Calculated properties

Within DFT (r2SCAN), Mg6PdIn2 (P-62m, hexagonal) is found to have a spectral extent of optical hyperbolicity of 0.00 eV and a mean interband ε″ (800–2500 nm) of 59.